rev-vdW-DF2 run on BuSH adsorbed on bare θ-TaN(0001), ending in Ta, molecular adsorption, coverage 1.12 nm⁻² (remark: the surface is metastable, as it has a lower form; at best metastable, as a reacted form is lower in r2SCAN+rVV10) finished: length of the shortest adsorbate-to-surface S-Ta bond = 2.46 Å